DFT results

Compound & Space group & Functional & Result \\
\hline
Ir₄Zn₃Ga & #139 & DFT (r2SCAN) & bare conduction-electron plasma energy Ep 7.42 eV; smallest principal Drude plasma energy ħω_p 7.35 eV; lowest plasmon frequency 20.09 eV; αs (opaque sample) 35 %; T_lum (film thickness 10 nm) 38 %; bandwidth of hyperbolic dispersion 0.00 eV \\
ZrVO4 & C2/m & r2SCAN+U & C44 39.6 GPa; C55 38.2 GPa; C66 28.1 GPa; C15 -5.9 GPa; C25 -20.0 GPa; C35 -29.9 GPa \\